Simulation summary

interstitial O near the interface of orthorhombic HfO2(100) on amorphous SiO2, 0.5 Å into the amorphous SiO2 from interface 1, bonded to 1 Hf + 1 O at charge +1, bonded to 1 Hf + 1 Si at charge -2
functional: HSE06
remark: one site in one model; a metastable level; this method missed its lab check
trap energy above the o-HfO2 valence band maximum, +1/0 transition: 2.09 eV
trap depth ε(+1/0) below the o-HfO2 CBM: 3.95 eV
thermodynamic transition level ε(+1/0) relative to the valence band maximum of amorphous SiO2: 2.64 eV
E_CBM(a-SiO2) − ε(+1/0): 4.83 eV
trap energy above the o-HfO2 valence band maximum, 0/-1 transition: 2.47 eV
trap depth ε(0/-1) below the o-HfO2 CBM: 3.56 eV